Computed values

Q: What does r²SCAN+rVV10 give for a wurtzite Al0.67Sc0.33N(0001) film sandwiched between Ti-terminated TiN(111) electrodes under short-circuit conditions (8 cation planes thick, ordered alloy with zigzag chains of the rarer cation, rock-salt TiN strained to fit the film, abrupt single-domain model, with 1 N removed and 1 O added for each outermost cation at its top interface, polarized toward the top interface, planes counted from the interface that the polarization points away from) (remark: not checked against measurements; the electrode is strained by up to 5.6%)?
A: The avg. cation Bader charge, cation plane no. 7 is 2.25 e and the avg. cation Bader charge, cation plane no. 8 is 1.08 e.